Computed values

Calculations on WTi2VO8 [Cmmm, #65] with r2SCAN+D3(BJ) (remark: not the ground state) yield a density of states within about 0.4 eV of the Fermi level of 0.330 states/eV per atom, a spin polarisation near the Fermi level of 57.99 % and a largest spin moment on one atom of 1.804 μB.
With r2SCAN+D3(BJ), we obtain for a (11-20)-oriented SrZnSi surface [P63/mmc, #194] (8.5 Å slab) a computed band gap of 0.61 eV.
Calculations on Sc2Ir3Rh3B4 [P2/m, #10] with DFT-PBEsol yield a density of states within about 0.4 eV of the Fermi level of 0.422 states/eV per atom.
Calculations on a (110)-oriented HfIr5Al4 surface [P4/mmm, #123] (6.3 Å slab) with DFT-r2SCAN yield a mean distance to the nearest neighbour of 2.592 Å, a distance between the film's outermost nuclei of 4.833 Å and a shortest distance between two atoms of 2.528 Å.
With HLE17, we obtain for a Na(i)^0 center in NaY3SiS7 [P63, #173] (24 atoms per supercell) a net spin moment of the cell of 1.007 μB and a largest spin moment on one atom of 0.393 μB.
With DFT-HSE06, we obtain for a (010)-oriented CdZn3Te4 surface [Cm, #8] (10.9 Å slab) a computed band gap of 2.40 eV.
Calculations on Eu4Zn7CuGa8 [I-42m] with DFT-PBEsol (remark: not the ground state) yield a formation energy of -0.43 eV per atom.
With PET-MAD-S 1.6 (machine-learned potential), we obtain for Y5AgS4 [C2/m, #12] a volume of 22.2 Å³ per atom.
Calculations on Al2BiSbO8 [Cmmm] with DFT-HSE06 yield a computed gap between filled and empty levels of 2.107 eV.
With DFT-r2SCAN, we obtain for a Ta(Y) center in Y2IrPt3Al4 [P-4m2, #115] (on 1 of 8 sublattice sites) (remark: doubtful: the result may have an error that comes from the set-up or the analysis) a mean distance from the doped site to its 16 nearest neighbours of 3.232 Å.
With DFT-PBEsol, we obtain for a V(I)^0 center in Eu2PI [R-3m, #166] (28 atoms per supercell) a mean outward shift of the defect site's first shell of neighbours of -0.026 Å and a largest shift of a host atom of 0.033 Å.
With DFT-r2SCAN, we obtain for Cd2SSe [R3m, #160] a computed band gap of 1.13 eV.